Calculated properties

crystal	space group	method	E_exf (no vdW term) [meV Å⁻²]
La2SiCl2	R-3m	r2SCAN+D4	2.0